Q: What does r2SCAN give for Y2WRu5B2 [#127]?
A: The EFG tensor eigenvalue Vzz for Y is 11.5 ×10²¹ V/m², the EFG asymmetry (Y) is 0.40, the EFG tensor eigenvalue Vzz for W is -6.28 ×10²¹ V/m², the EFG asymmetry (W) is 0.00, the EFG tensor eigenvalue Vzz for B is -0.10 ×10²¹ V/m² and the EFG asymmetry (B) is 0.48.

Task: estimate the r²SCAN+rVV10 result for Ag4Sn2Se5 [R-3m].
Answer: ε2 at 3 eV excluding the intraband (Drude) term 16 and ε2 at 5 eV excluding the intraband (Drude) term 5.2

Task: estimate the r²SCAN+U result for nickel(II) chromate (NiCrO4) [#12].
Answer: effective density of states in the valence band at 300 K 2.1e+20 per cm³, ΔE to next VB (same spin) 0.01 eV and energy spacing ΔE between the α- and β-spin valence-band tops 0.23 eV

Task: estimate the r2SCAN result for Y2Ag2Ga3 [#63].
Answer: ratio of absorption cross-section to particle volume for a small sphere suspended in water at wavelengths of 400 to 700 nm 19 μm²/μm³ and ratio of absorption cross-section to particle volume for a small sphere suspended in water at wavelengths of 700 to 1350 nm 7.1 μm²/μm³

Task: estimate the r2SCAN result for Sc2Rh5Ir [#55].
Answer: intensity reflection coefficient at 450 nm 52 %, intensity reflection coefficient at 550 nm 73 %, intensity reflection coefficient at 633 nm 77 % and intensity reflection coefficient at 650 nm 78 %

Task: estimate the HSE06 result for mullite-type Bi2Fe4O9.
Answer: theoretical smallest direct gap 3.59 eV and theoretical band gap with SOC 3.54 eV
Experiment gives Bi2Fe4O9 (Pbam) a band gap of 2.1 eV (approximate value). Experiment gives Bi2Fe4O9 (Pbam) a smallest direct gap of 2.8 eV (film, optical).

Task: estimate the r2SCAN result for Na4PaNp3N8 [#166].
Answer: density of states at the Fermi level 0.15 per eV per atom

Task: estimate the r2SCAN result for Lu2FeB6 [Pbam].
Answer: ratio of absorption cross-section to particle volume for a small sphere suspended in water at wavelengths of 400 to 700 nm 12 μm²/μm³ and ratio of absorption cross-section to particle volume for a small sphere suspended in water at wavelengths of 700 to 1350 nm 3.6 μm²/μm³

Task: estimate the r2SCAN result for BaRh2Ge2 [#70].
Answer: mean Ba Bader volume 26.5 Å³, mean Rh Bader volume 21.6 Å³ and mean Ge Bader volume 19.8 Å³

Task: estimate the r2SCAN result for Cs2Ca2P6O18·2H2O [P21/c].
Answer: formation energy relative to the convex hull 19 meV per atom, cohesive energy Ec 5.06 eV/atom and crystal density 2.88 g/cm3

Task: estimate the r²SCAN+rVV10 result for Rb2B2S7 [C2/c].
Answer: m*_DOS (electrons) 3.4 mₑ, conduction-band effective DOS at 300 K 1.6e+20 per cm³, ΔE to next CB 0.04 eV, effective mass (holes) 4.2 mₑ, valence band DOS mass 4.5 mₑ and effective density of states in the valence band at 300 K 2.4e+20 per cm³

Task: estimate the r²SCAN+rVV10 result for NaVO2(IO3)2·H2O [#4].
Answer: distance between the nearest hydrogen and oxygen atoms 0.98 angstrom, distance between the nearest vanadium and oxygen atoms 1.61 angstrom, distance between the nearest iodine and oxygen atoms 1.79 angstrom and distance between the nearest sodium and oxygen atoms 2.34 angstrom

Q: What does r²SCAN shifted to the HSE06 gap+SOC give for NaBaBi [#189]?
A: The theoretical offset of the absorption onset above the band gap is 0.22 eV, the photon energy hν at the 10 per micron onset of direct absorption is 1.49 eV, the optical absorption coefficient for vertical transitions at a wavelength of 589 nm is 28 per μm and the η_max of an ideal 0.5 μm thick solar cell (direct transitions only) is 14.3 %.

Q: What does r2SCAN give for CaCo2CP [#63]?
A: The mean Ca Bader volume is 11.2 Å³, the mean Co Bader volume is 11.3 Å³, the mean C Bader volume is 12.1 Å³ and the mean P Bader volume is 16.5 Å³.

Q: What does r2SCAN give for La2PdSn8 [P4/mmm]?
A: The real relative permittivity (n² − k²) at 633 nm is -16 and the imaginary part of the dielectric constant at a wavelength of 633 nm is 22.

Q: What does r2SCAN give for La6CoRh [R-3] (remark: metallic, and in good metals electrons carry most of the heat)?
A: The Pugh's ratio B/G is 2.81, the longitudinal wave speed cL is 2.87 km/s, the sound velocity vT (shear mode) is 1.41 km/s, the Debye sound velocity vD is 1.58 km/s, the Debye temp. is 145 K and the minimal lattice thermal conductivity (k_min) is 0.30 W/m·K.

Task: estimate the r²SCAN+U result for KEuMnO3 [#63].
Answer: EFG tensor eigenvalue Vzz for K -0.65 ×10²¹ V/m², EFG asymmetry (K) 0.98, magnitude of e²qQ/h at the K site 0.949 MHz, K NQR frequency ν_NQR (highest line) 0.545 MHz, EFG tensor eigenvalue Vzz for Mn -6.84 ×10²¹ V/m² and EFG asymmetry (Mn) 0.68

Q: What does r2SCAN give for La2Sc3Sn4 [#14]?
A: The number of 5s electrons per tin atom in filled states is 1.4, the mean energy of the filled tin 5s states measured from the Fermi level is -7.31 eV, the number of 5p electrons per tin atom in filled states is 3.1 and the mean energy of the filled tin 5p states measured from the Fermi level is -2.02 eV.

Task: estimate the r²SCAN shifted to the HSE06 gap result for silver orthovanadate (Ag3VO4) [#31].
Answer: theoretical offset of the absorption onset above the band gap 0.71 eV, photon energy hν at the 10 per micron onset of direct absorption 3.63 eV, optical absorption coefficient for vertical transitions at a wavelength of 589 nm 0.00 per μm and η_max of an ideal 0.5 μm thick solar cell (direct transitions only) 4.9 %

Task: estimate the r2SCAN result for Ni3FeTe4 [#215].
Answer: Ni 3d contribution to N(EF) in states per eV per Ni atom 0.74, Fe 3d contribution to N(EF) in states per eV per Fe atom 0.58, Te 5s contribution to N(EF) in states per eV per Te atom 0.010 and Te 5p contribution to N(EF) in states per eV per Te atom 0.47

Task: estimate the r2SCAN result for Sc3Mg2Zr2 [#65].
Answer: shear modulus G 31.0 GPa, elastic modulus (E) 79.0 GPa, Poisson's ratio 0.27, crystal density 3.65 g/cm3, incompressibility K 58.1 GPa and A^U 3.7

Q: What does r2SCAN give for Sc6As2S [C2/m]?
A: The magnitude of e²qQ/h at the S site is 2.92 MHz and the S NQR frequency ν_NQR (highest line) is 1.51 MHz.

Q: What does r²SCAN+U give for Li2CePuF8 [#82]?
A: The magnetic moment on the cerium atom is 0.95 Bohr magnetons and the magnetic moment on the plutonium atom is 4.46 Bohr magnetons.

Task: estimate the r²SCAN+U result for CsCoRe2O8 [#12].
Answer: formation energy relative to the convex hull 62 meV per atom, crystal density 5.01 g/cm3 and E_form (SOC) -1.834 eV/atom

Task: estimate the r²SCAN+rVV10 result for Cs3InO3 [#12].
Answer: electron effective mass at 8° from [101] 0.38 mₑ, effective mass of electrons along the crystallographic b axis 0.41 mₑ and electron effective mass at 4° from [10−1] 0.57 mₑ

Q: What does r2SCAN give for LaPd5Sn [#123]?
A: The number of 5d electrons per lanthanum atom in filled states is 2.2, the mean energy of the filled lanthanum 5d states measured from the Fermi level is -3.08 eV, the number of 4f electrons per lanthanum atom in filled states is 0.2, the mean energy of the filled lanthanum 4f states measured from the Fermi level is -2.71 eV, the number of 4d electrons per palladium atom in filled states is 9.3 and the mean energy of the filled palladium 4d states measured from the Fermi level is -3.04 eV.

Task: estimate the r2SCAN result for MgPtAgIn [F-43m].
Answer: volume per atom 18 Å3/atom

Task: estimate the HSE06 result for Sr2ZnCoO2S2 [#156].
Answer: theoretical smallest direct gap 3.51 eV

Q: What does r2SCAN give for Ni2AuAl3 [#123] (remark: metallic, and in good metals electrons carry most of the heat)?
A: The Pugh's ratio B/G is 2.81, the longitudinal wave speed cL is 5.39 km/s, the sound velocity vT (shear mode) is 2.65 km/s, the Debye sound velocity vD is 2.97 km/s, the Debye temp. is 375 K and the minimal lattice thermal conductivity (k_min) is 1.1 W/m·K.

Q: What does r2SCAN give for Y2CuAu4Ga3 [#115]?
A: The unscreened Drude plasma energy is 4.89 eV, the minimum Drude plasma frequency over polarization directions is 3.60 eV, the energy of the lowest-lying plasmon is 11.59 eV, the Q_LSP (−ε′/ε″) at 633 nm is 1.0, the fraction of incident sunlight absorbed by an opaque specimen is 35 % and the T_vis of a 10 nm film is 43 %.

Task: estimate the r²SCAN+U result for SrCrF6 [C2/m].
Answer: mh* (∥ b) 4.0 mₑ, hole effective mass mh* at 29° from [100] 4.5 mₑ and hole effective mass at 29° from the normal to the ab plane 11 mₑ

Q: What does r2SCAN give for Ba2Cu3O4I2 [#139]?
A: The distance between the nearest copper and oxygen atoms is 1.93 angstrom, the distance between the nearest barium and oxygen atoms is 2.78 angstrom and the distance between the nearest barium and iodine atoms is 3.48 angstrom.